Computed values

According to DFT (PBEsol), ZnPdZrMg (space group F-43m) has a density of states N(E) averaged over approximately E<sub>F</sub> ± 0.2 eV of 0.504 states/eV per atom, a Fermi-surface average of v<sub>F</sub> of 3.849 10⁵ m/s, a G<sub>H</sub> of 45.34 GPa, an E<sub>Hill</sub> of 120.2 GPa, a C11 of 148.8 GPa and a C12 of 98.11 GPa.